In2SbAs (P3m1), (11-20) surface by r2SCAN+rVV10 => surface energy γ 0.50 J m-2